boron nitride [#187], neutral nitrogen vacancy defect (site 1 of 2), 36-site supercell; rev-vdW-DF2; total spin moment per cell: 0.968 μB; largest local magnetic moment (spin contribution): 0.090 μB
InBN2 [P-4m2], Cd substituting for In, 1 in 8; GGA-PBE (remark: doubtful: the moment doesn't fit the electron count, so bands are partly filled on this k-mesh); total spin moment per cell: 0.810 μB; largest local magnetic moment (spin contribution): 0.100 μB
YSc3AlN5 [Cm], neutral N interstitial, 50-atom cell; GGA-PBEsol (remark: doubtful); total spin moment per cell: 0.112 μB; largest local magnetic moment (spin contribution): 0.014 μB
Ga4Se3S [P3m1], Hg substituting for Ga (site 1 of 4), 1 in 16; LDA (remark: doubtful: the moment doesn't fit the electron count, so bands are partly filled on this k-mesh); total spin moment per cell: 0.532 μB; largest local magnetic moment (spin contribution): 0.043 μB
Ge3Si3N8 [Cc], neutral N vacancy (site 8 of 8), 28-atom cell; GGA-PBE (remark: doubtful); total spin moment per cell: 0.500 μB; largest local magnetic moment (spin contribution): 0.042 μB
NiMgO2 [#12], neutral oxygen vacancy defect (next to 2 Mg and 4 Ni), 24-site supercell; GGA-PBE (remark: doubtful); total spin moment per cell: 4 μB; largest local magnetic moment (spin contribution): 1.434 μB
ordered H2Mg0.5Zn0.5O2 [#12], copper substituting for magnesium, sublattice concentration 1/4; r2SCAN+D4; total spin moment per cell: 1 μB; largest local magnetic moment (spin contribution): 0.713 μB
epsilon-indium monoselenide, neutral indium on the selenium site (site 1 of 2), biaxially strained by -2% in the (0001) plane, cell of 32 atoms; PBE+D3(BJ) (remark: doubtful: the moment doesn't fit the electron count, so bands are partly filled on this k-mesh); total spin moment per cell: 0.556 μB; largest local magnetic moment (spin contribution): 0.042 μB
Sn3Zn2O8 [#186], nitrogen substituting for oxygen (next to 3 Sn), sublattice concentration 1/16; GGA-PBEsol; total spin moment per cell: 1 μB; largest local magnetic moment (spin contribution): 0.253 μB
Y2Ge2Te5 [#164], aluminum substituting for germanium, sublattice concentration 1/8; r²SCAN (remark: doubtful: the moment doesn't fit the electron count, so bands are partly filled on this k-mesh); total spin moment per cell: 0.774 μB; largest local magnetic moment (spin contribution): 0.197 μB
ordered In0.25Ga0.25Al0.5N [#111], neutral interstitial nitrogen, 64-site supercell; r2SCAN+rVV10; total spin moment per cell: 1 μB; largest local magnetic moment (spin contribution): 0.240 μB
3C-silicon carbide, nitrogen substituting for carbon, sublattice concentration 1/27; r²SCAN (remark: doubtful); total spin moment per cell: 0.297 μB; largest local magnetic moment (spin contribution): 0.003 μB